First-principles data

heavily doped SiGe (F-43m) with 0.926% substitution of Si by Ga ([Ga] = 2.2×10²⁰ cm⁻³), ordered alloy, periodic array of neutral dopants, at the undoped r2SCAN lattice, no spin-orbit coupling by r²SCAN (remark: the same calculation in HSE06 missed its lab check) => rigid-band optical mass of the undoped host at the same hole density 0.288 mₑ, unscreened Drude plasma frequency of the pure host with equivalent rigid-band hole doping 1.02 eV